Within DFT (LDA), CuAu-ordered InGaSb2 (space group P-4m2) (-1% biaxial strain in the (001) plane) is found to have an a of 4.367 Å, a cell length c of 6.302 Å, a density of 5.915 g/cm^3, an average nearest-neighbour interatomic distance of 2.663 Å, a minimum first-shell distance around Ga of 2.633 Å and a longest center-to-vertex distance in the Ga coordination polyhedron of 2.633 Å. Within PBE+D3(BJ), 1T'-molybdenum ditelluride (-2.4% biaxial (001) strain at constant perpendicular cell length) is found to have an electronic density of states near the Fermi level (within about 0.4 eV) of 0.358 states/eV per atom and an average in-plane normal stress (+ tensile, − compressive) of -5.023 GPa.